The point defect V_Ga in zincblende GaAs [F-43m] (charge -1, spin 1, about C3v symmetry, nucleus: As with 3 Ga at 2.44 to 2.46 Å, with the most spin, mean of 3 alike) was studied in hybrid DFT (HSE06) (remark: probably depends on the cell's size; rough, as it's sensitive to the k-mesh), where its ⁷⁵As nuclear quadrupole coupling constant equals 57.7 MHz and its asymmetry of the EFG tensor equals 0.06.